Computed values

At the r²SCAN+rVV10 shifted to the HSE06 gap level, RbHgCl3 [C2/m] shows a refractive index at long wavelengths of 1.76, an electronic permittivity of 3.11, a refractive index at 589 nm of 1.81, a birefringence at long wavelengths of 0.133, a birefringence at 589 nm of 0.149 and a Abbe number of 25.
At the r²SCAN+U+rVV10 shifted to the HSE06 gap level, CrSbF10 [P2_1/c] shows a refractive index at long wavelengths of 1.62, an electronic permittivity of 2.63, a refractive index at 589 nm of 1.65, a birefringence at long wavelengths of 0.095, a birefringence at 589 nm of 0.106 and a Abbe number of 27.